With MEAM (force field), we obtain for rock salt NbC (+2.25% strain along [111], no Poisson relaxation) a strain energy per atom of 10.44 meV/atom and a uniaxial stress (tension positive) of 12.39 GPa. Calculations on Rh7Ti (Fm-3m, no. 225) ((001) plane strained biaxially by +3%, remaining dimensions unchanged) with GFN1-xTB (tight binding) yield a strain energy per atom of 30.75 meV/atom and a mean in-plane stress (negative in compression) of 10.30 GPa. With CAM-B3LYP, we obtain for ordered CaAuAs0.5P0.5 (P3m1, no. 156) (under +1.8% shear between [0001] and [11-20]) a strain energy per atom of 0.577 meV/atom and a shear stress component of 0.463 GPa. With r2SCAN+D3(BJ), we obtain for InBiO4 (Cmmm) (+1.5% biaxial strain in the (001) plane) a strain energy per atom of 4.337 meV/atom and a mean in-plane stress (negative in compression) of 3.439 GPa. With r2SCAN, we obtain for Zn5STe4 (R3m) (+3.38% shear strain between [11-20] and [0001]) a strain energy per atom of 2.184 meV/atom and a shear stress component of 0.775 GPa. Calculations on Ag8Al (I4/mmm) (-3% biaxial strain in the (110) plane) with HSE06 (remark: doubtful) yield a strain energy per atom of 9.726 meV/atom. Calculations on MoV2O8 (Cmm2, no. 35) ((001) biaxial strain, ε = -1%) with LDA (remark: doubtful: it relaxed to a cell whose proportions differ from the given one's by over 8%) yield a strain energy per atom of 3.278 meV/atom and a mean in-plane stress (negative in compression) of -4.160 GPa. Calculations on NbAlPb2O6 (Fm-3m, no. 225) (under +2.4% shear between [001] and [110]) with r2SCAN yield a strain energy per atom of 2.502 meV/atom and a shear stress component of 2.766 GPa. With PBEsol, we obtain for zinc blende CdS (F-43m, no. 216) (+1% strain along [001], no Poisson relaxation) a strain energy per atom of 0.414 meV/atom and a uniaxial stress (tension positive) of 0.718 GPa. With SevenNet-0 (machine-learned potential), we obtain for ordered LiSn0.5Ge0.5Se1.5S0.5 (Cm, no. 8) ((100) biaxial strain, ε = +1.6%) a strain energy per atom of 1.782 meV/atom and a mean in-plane stress (negative in compression) of 0.733 GPa. With PBEsol, we obtain for Cs2RbRhCl6 (Fm-3m) (+3% shear strain between [110] and [001]) a strain energy per atom of 0.260 meV/atom and a shear stress component of 0.089 GPa. With PBEsol, we obtain for Pb3S2Se (C2/c, no. 15) ((001) biaxial strain, ε = -0.8%) a strain energy per atom of 0.856 meV/atom and a mean in-plane stress (negative in compression) of -0.644 GPa. Calculations on Tl2Li3Br5 (C2/m, no. 12) ((001) biaxial strain, ε = +1%) with MACE-MPA-0 (machine-learned potential) yield a strain energy per atom of 0.610 meV/atom and a mean in-plane stress (negative in compression) of 0.331 GPa. Calculations on PbIn2GeTe2 (Cm, no. 8) ((001) biaxial strain, ε = +3%) with rVV10 yield a strain energy per atom of 11.70 meV/atom and a mean in-plane stress (negative in compression) of 1.619 GPa. With LDA, we obtain for GaN (under +4.5% shear between [1-100] and [11-20]) a strain energy per atom of 7.758 meV/atom and a shear stress component of 4.936 GPa. Calculations on Ag4S3O3 (P1, no. 1) ((100) biaxial strain, ε = -1%) with PBEsol yield a strain energy per atom of 0.828 meV/atom and a mean in-plane stress (negative in compression) of -0.792 GPa. Calculations on GaAlSrB2O7 (R3, no. 146) ((0001) biaxial strain, ε = +3%) with optPBE-vdW yield a strain energy per atom of 14.00 meV/atom and a mean in-plane stress (negative in compression) of 5.246 GPa. Calculations on Ag4Au3 (Immm, no. 71) (+3.6% strain along [010], no Poisson relaxation) with EAM (force field) yield a strain energy per atom of 8.421 meV/atom and a uniaxial stress (tension positive) of 4.205 GPa. With Stillinger-Weber (force field), we obtain for ZnSe (under +1.12% shear between [110] and [001]) a strain energy per atom of 0.269 meV/atom and a shear stress component of 0.339 GPa. With MS-B86bl, we obtain for AgFr2AsCl6 (Fm-3m, no. 225) ((001) biaxial strain, ε = +1.2%) a strain energy per atom of 0.049 meV/atom and a mean in-plane stress (negative in compression) of 0.060 GPa. Calculations on OsCsF6 (R-3m, no. 166) (under +2.4% shear between [1-100] and [11-20]) with MACE-MPA-0 (machine-learned potential) yield a strain energy per atom of 0.291 meV/atom and a shear stress component of 0.183 GPa. Calculations on ordered SbSeBr0.25Cl0.75 (P3m1, no. 156) (-3.6% strain along [1-100], no Poisson relaxation) with rVV10 yield a strain energy per atom of 7.913 meV/atom and a uniaxial stress (tension positive) of -2.483 GPa. Calculations on ordered In0.5Ga0.25Al0.25Se (C2, no. 5) ((001) biaxial strain, ε = +3%) with LDA yield a strain energy per atom of 7.262 meV/atom and a mean in-plane stress (negative in compression) of 1.394 GPa. With r2SCAN, we obtain for Ba3P2O2Se6 (P-3m1, no. 164) ((0001) biaxial strain, ε = +0.75%) a strain energy per atom of 0.465 meV/atom and a mean in-plane stress (negative in compression) of 0.341 GPa. Calculations on 4H-SnS2 ((0001) biaxial strain, ε = +4.5%) with rev-vdW-DF2 yield a strain energy per atom of 36.08 meV/atom and a mean in-plane stress (negative in compression) of 5.286 GPa. With SevenNet-0 (machine-learned potential), we obtain for Ni2W (Immm, no. 71) ((001) biaxial strain, ε = -2%) a strain energy per atom of 11.74 meV/atom and a mean in-plane stress (negative in compression) of -7.322 GPa. Calculations on CdB2O4 (Cccm, no. 66) (+0.8% uniaxial strain parallel to [100]) with r2SCAN+D3(BJ)-ATM yield a strain energy per atom of 0.874 meV/atom and a uniaxial stress (tension positive) of 3.766 GPa. Calculations on LiLa2AuO2Te2 (P-4m2) (+1.5% biaxial strain in the (001) plane) with MS-B86bl yield a strain energy per atom of 3.161 meV/atom and a mean in-plane stress (negative in compression) of 1.648 GPa. With PET-OMAD-S (machine-learned potential), we obtain for TiO2 (Pna21) (-2% uniaxial strain along [010]) a strain energy per atom of 0.963 meV/atom and a uniaxial stress (tension positive) of -0.624 GPa. Calculations on BeZn3Te4 (I-42m) (+2% biaxial strain in the (001) plane, other dimensions held) with PET-OMAD-S+D3(BJ) (machine-learned potential) yield a strain energy per atom of 7.465 meV/atom and a mean in-plane stress (negative in compression) of 2.245 GPa. Calculations on rhombohedral Al4C3 (R-3m, no. 166) ((10-10) biaxial strain, ε = +1%) with r2SCAN yield a strain energy per atom of 2.635 meV/atom and a mean in-plane stress (negative in compression) of 3.684 GPa. Calculations on ordered Sn0.125Ge0.25Si0.625 (Pmm2, no. 25) ((100) biaxial strain, ε = -3.6%) with PBEsol yield a strain energy per atom of 29.46 meV/atom and a mean in-plane stress (negative in compression) of -5.780 GPa.